DFT results

We ran SevenNet-l3i5 (machine-learned potential) on TiV2N (P4/nmm) and found that its ΔEf is -0.87 eV per atom.